First-principles data

PbIBr, sheet; DFT (LDA) (remark: doubtful: the cell and its end members may not have kept one structure); ΔE_mix vs. isostructural 2D PbI₂ and 2D PbBr₂: 2.725 meV atom⁻¹